HSE06 on r²SCAN geometries gives an O atom (bonded to 2 Ga and 1 Zn; 1.99 Å from the defect) at an O vacancy (charge +2; the missing O was bonded to 2 Ga and 1 Zn; nearest metals Zn at 2.1 Å, Ga at 2.1 Å, Ga at 2.5 Å, Ga at 3.1 Å and Ga at 3.7 Å) in a-Ga-Zn-O (cation ratio Ga:Zn = 1:1) (remark: such values missed their lab check; a learned potential made the glass; includes a lasting rearrangement of the glass) a NQCC C_Q for ¹⁷O of -3.66 MHz.

r2SCAN gives an O atom (bonded to 1 In and 2 Ga; 3.99 Å from the defect) at an O vacancy holding one H (charge +1; as H on metal; the missing O was bonded to 2 In and 2 Ga; nearest metals Ga at 1.9 Å, In at 2.1 Å, In at 2.3 Å, Ga at 2.5 Å and Ga at 3.7 Å) in a-In-Ga-O (cation ratio In:Ga = 1:2) (remark: such values missed their lab check; a learned potential made the glass; the structure isn't a minimum in HSE06) a NQCC C_Q for ¹⁷O of 6.11 MHz and a quadrupole asymmetry parameter η of 0.23.

LAK on r²SCAN geometries predicts that an O atom (bonded to 1 Ga and 2 Zn at 1.83 to 1.96 Å) in amorphous 1:3:6 indium-gallium-zinc oxide (melt-quench model no. 5, without defects) (remark: such values missed their lab check; a learned potential made the glass) has a NQCC C_Q for ¹⁷O of -3.93 MHz.

HSE06 on r²SCAN geometries gives an O atom (bonded to 2 In and 1 Ga; 4.00 Å from the defect) at interstitial H (charge -1; as H on metal; nearest metals In at 1.8 Å, In at 2.0 Å, Ga at 2.7 Å, In at 3.5 Å and In at 3.6 Å) in a-In-Ga-O (cation ratio In:Ga = 2:1) (remark: such values missed their lab check; a learned potential made the glass; usually not the lowest form at this charge; includes a lasting rearrangement of the glass) a NQCC C_Q for ¹⁷O of 5.89 MHz.

r²SCAN with semicore states predicts that an O atom (bonded to 3 Ga at 1.87 to 1.92 Å) in Ga₂O₃ with an amorphous structure (melt-quench model no. 6, without defects) (remark: such values missed their lab check; a learned potential made the glass) has a NQCC C_Q for ¹⁷O of 6.14 MHz.

HSE06 on r²SCAN geometries gives an O atom (bonded to 3 Ga; 3.31 Å from the defect) at interstitial H (charge +1; as a hydroxyl; nearest metals Ga at 2.3 Å, Ga at 2.3 Å, Ga at 2.5 Å, Ga at 3.3 Å and Ga at 3.3 Å) in amorphous Ga-Zn oxide (Ga:Zn = 5:1) (remark: such values missed their lab check; a learned potential made the glass) a NQCC C_Q for ¹⁷O of 4.59 MHz.

LAK on r²SCAN geometries predicts that an O atom (bonded to 2 In and 1 Zn at 1.95 to 2.07 Å) in amorphous 2:1:2 indium-gallium-zinc oxide (melt-quench model no. 7, without defects) (remark: such values missed their lab check; a learned potential made the glass; the sign means little, as η is near 1) has a NQCC C_Q for ¹⁷O of 4.68 MHz.

HSE06 on r²SCAN geometries gives an O atom (bonded to 2 Ga and 1 Zn; 2.78 Å from the defect) at an O vacancy holding one H (charge +1; as H on metal; the missing O was bonded to 1 Ga and 3 Zn; nearest metals Zn at 1.8 Å, Zn at 1.9 Å, Zn at 2.8 Å, Ga at 3.0 Å and Zn at 3.2 Å) in a-Ga-Zn-O (cation ratio Ga:Zn = 1:2) (remark: such values missed their lab check; a learned potential made the glass; includes a lasting rearrangement of the glass) a NQCC C_Q for ¹⁷O of 5.44 MHz.

r2SCAN predicts that an O atom (bonded to 3 In; 2.70 Å from the defect) at an O vacancy (charge +2; the missing O was bonded to 3 In; nearest metals In at 2.4 Å, In at 2.5 Å, Zn at 2.8 Å, In at 3.2 Å and In at 3.4 Å) in amorphous In-Zn oxide (In:Zn = 2:1) (remark: such values missed their lab check; a learned potential made the glass) has a NQCC C_Q for ¹⁷O of 5.49 MHz and a quadrupole asymmetry parameter η of 0.82.

r2SCAN gives an O atom (bonded to 1 In, 1 Ga and 1 Zn; to 2 In and 1 Ga without the defect; 3.21 Å from the defect) at interstitial H (charge -1; as a hydroxyl; nearest metals Zn at 2.4 Å, In at 2.7 Å, In at 2.8 Å, In at 2.8 Å and Ga at 3.4 Å) in amorphous 4:2:3 indium-gallium-zinc oxide (remark: such values missed their lab check; a learned potential made the glass; it may ionize in a larger cell; metals trap two of the electrons, and in HSE06 such forms are almost never as stable as charge +1; includes a lasting rearrangement of the glass; the sign means little, as η is near 1) a NQCC C_Q for ¹⁷O of 3.98 MHz and a quadrupole asymmetry parameter η of 0.97.

LAK on r²SCAN geometries gives an O atom (bonded to 1 In and 2 Ga; 2.75 Å from the defect) at an O vacancy (charge +2; the missing O was bonded to 1 In, 2 Ga and 1 Zn; nearest metals In at 2.4 Å, Ga at 2.5 Å, Zn at 2.7 Å, Ga at 2.8 Å and Zn at 3.2 Å) in amorphous 1:4:1 indium-gallium-zinc oxide (remark: such values missed their lab check; a learned potential made the glass; includes a lasting rearrangement of the glass; the sign means little, as η is near 1) a NQCC C_Q for ¹⁷O of 4.50 MHz.

LAK on r²SCAN geometries predicts that an O atom (bonded to 2 In and 1 Ga at 1.91 to 2.14 Å) in a-In-Ga-O (cation ratio In:Ga = 1:1) (melt-quench model no. 8, without defects) (remark: such values missed their lab check; a learned potential made the glass) has a NQCC C_Q for ¹⁷O of 5.33 MHz.